Calculated properties

crystal	space group	case	method	remark	result
ZnTiO3	Pnma	-	GGA-PBEsol	-	volume 10 Å³ per atom
tetragonal InRu₂Y₃	P4/mmm	+1% uniaxial strain along [100]	PET-MAD-S 1.6 (machine-learned potential)	-	volume 22 Å³ per atom
tetragonal Al₂MnV	P4/mmm	-	PBEsol+SOC	-	net magnetic moment 0.6 μB per atom
hexagonal Bi₂Ge₃O₉	P6₃/m	+1.5% biaxial strain in the (0001) plane	M06-SX	-	calculated smallest direct gap 4.938 eV
monoclinic Fe₂MoTe₆	C2/m	-	PBEsol+DMFT	-	largest instantaneous moment of a d shell 1.839 μB; mass enhancement of the quasiparticles 1.338
tetragonal SbTi₇	I4/mmm	-	PET-MAD-S 1.6 (machine-learned potential)	-	formation energy -0.2 eV per atom
Y2Pd12BiSb	I4/mmm	-	MS-PBEl	-	density of states within about 0.4 eV of the Fermi level 0.441 states/eV per atom
tetragonal FrRb₂TaTe₄	I-42m	I222 order	optPBE-vdW	doubtful: it includes the strain energy of another functional's geometry	energy relative to the I-42m order -0.020 meV/atom
Sc2S	P63mc	at 1 GPa	MS0	-	density of states within about 0.2 eV of the Fermi level 0.902 states/eV per atom
trigonal C₄MoSi₂Zr	P3m1	P3m1 order with 40% unlike pairs	PBEsol+DMFT	-	largest lasting moment of a d shell in the paramagnet 0.302 μB; largest instantaneous moment of a d shell 1.779 μB; mass enhancement of the quasiparticles 1.222
rhombohedral BaP₂Ta	R-3m	-	RPA@r2SCAN	-	formation energy -0.9 eV per atom
tetragonal Bi₂Cs₂In₂S	I4/mmm	-	GGA-PBEsol	-	density of states within about 0.2 eV of the Fermi level 0.428 states/eV per atom